Compound & Space group & Method & Density [g/cc] & Fermi-level density of states [per eV per atom] \\
\hline
Co$_{6}$Fe & #148 & revTPSS & 9.17 & 0.89 \\